a-Al2O3 with an OH site density of 7.2 sites/nm², reaction Mo(CO)6 → Mo(CO)5* + CO at a full inhibitor layer of hexafluoroacetylacetone (enol) (bound by Hhfac + OH* → C5HO2F6* + H2O; 2.7 per nm²), less one molecule per cell,, lateral cell area 1.11 nm², under 10 Pa of gas / transition-state theory on r²SCAN+rVV10 (remark: not checked against measurements; an unconfirmed saddle; one patch of a glass that a learned potential made; the slab has a lower form; with estimated vibrations) / log10 of the prefactor of the reaction from the adsorbed state in s⁻¹ at 250 °C: 12.3 / log10 k_fwd (k_fwd in s⁻¹, adsorbed reactant) at 250 °C: -6.9